First-principles data

DFT-r2SCAN gives Mg₂BN₂H (space group C2/m) a mass density of 1.50 g/cm3 and a cohesive energy of the solid of 4.43 eV atom⁻¹.